Computed values

At the transition-state theory on optB88-vdW//r2SCAN+rVV10 level, the reaction [C2H3O2]* + Ru(tmm)(CO)3 → [C2H3O2]Ru(tmm)(CO)2* + CO (Ru(tmm)(CO)3 = tricarbonyl(trimethylenemethane)ruthenium) at a full inhibitor layer of acetic acid (bound by AcOH + OH* → C2H3O2* + H2O; 4.5 per nm²), less one molecule per cell, on hydroxylated monoclinic ZrO2(-111), with 4.5 bridging OH per nm² (1.33 nm² cell, gas at 10 Pa) (remark: not checked against measurements; an unconfirmed saddle; with estimated vibrations) shows a log10 of the net rate per site in s⁻¹, ignoring competing reactions (150 °C) of -12.0, a log10 of the net rate per site in s⁻¹, ignoring competing reactions (250 °C) of -9.8 and a log10 of the net rate per site in s⁻¹, ignoring competing reactions (350 °C) of -8.3.

At the r2SCAN level, an In atom (bonded to 5 O; 3.46 Å from the defect) at interstitial H (charge -1; as a hydroxyl; nearest metals In at 2.7 Å, In at 2.8 Å, Ga at 3.2 Å, In at 3.5 Å and Zn at 3.5 Å) in amorphous InGaZnO4 (cooled at 270 K/ps) (remark: such values missed their lab check, which had only other elements; a learned potential made the glass; it may ionize in a larger cell; metals trap two of the electrons, and in HSE06 such forms are almost never as stable as charge +1) shows a quadrupole coupling C_Q of ¹¹⁵In of 234 MHz and a field-gradient asymmetry η of 0.55.

At the B3LYP-D4/C-PCM with 12 explicit outer waters level, [In(H$_2$PO$_4$)$_2$(H$_2$O)$_4$]⁺ in aqueous solution (octahedral, singlet, ligand bound by 2 phosphoryl O, protonated at phosphoryl O ×4; ligand, in any protonation state: phosphate) shows a mean bond length from In to the ligand's phosphoryl O of 2.109 Å, a mean bond length from In to water of 2.227 Å, a number of hydrogen bonds donated to the outer waters of 9 and a number of hydrogen bonds accepted from the outer waters of 6.

At the B3LYP-D4/C-PCM level, the second transition state in the aqueous cleavage of the Si-F bond of Si(OH)F2-F by water (helped by HF) (3 further explicit waters, etchant at 1 mol/L, associative path; at this point: H transfer) shows a Si-F distance (bond to the leaving group) of 1.685 Å and a magnitude of the imaginary frequency of 380 cm-1.

At the RPBE//rev-vdW-DF2 level, C$_6$H$_6$ adsorbed on Mo(321) (surface cell area 1.67 nm²) (remark: not checked against measurements; a forced packing, past saturation) shows a mean adsorption energy per adsorbate (negative if bound) (3.0 per nm²) of 0.04 eV.

According to r2SCAN+rVV10, HfCp2Me2 adsorbed on amorphous SiO2 with 2.1 OSiMe3 and 2.1 OH per nm² (coverage 0.69 × 10¹⁴ cm⁻², molecular state) (remark: one small patch, and a learned potential made the glass; the surface is metastable, as it has a lower form) has a net Bader charge on the adsorbate of 0.00 e and a vacuum level shift on adsorption of 0.43 eV.

At the LAK on r2SCAN geometries level, an O atom (bonded to 2 In, 1 Ga and 1 Zn; 2.58 Å from the defect) at an O vacancy (charge 0; the missing O was bonded to 1 In, 1 Ga and 2 Zn; nearest metals Zn at 1.6 Å, In at 1.9 Å, Zn at 2.3 Å, Ga at 2.5 Å and Zn at 3.2 Å) in amorphous mixed oxide of indium, gallium and zinc in the atomic proportions 1:1:2 (remark: such values missed their lab check; a learned potential made the glass; it may ionize in a larger cell; includes a lasting rearrangement of the glass) shows a quadrupole coupling C_Q of ¹⁷O of -3.07 MHz.

According to DD-r2SCAN, Ge on Si's site next to a vacancy of N in beta-Si3N4 (space group P63/m) (on the N site with 3 Si neighbours at a mean 1.73 Å, net spin 0 μB at charge +1 and 1 μB at charge 0, in a metastable form at charge +1) (remark: such values missed their lab check) has a vertical emission energy if radiative (electron capture at charge +1) of 2.64 eV, a vertical photoionization energy (electron release from charge 0) of 4.86 eV, a vertical emission energy if radiative (hole capture at charge 0) of 2.09 eV and a vertical photoionization energy (hole release from charge +1) of 4.31 eV.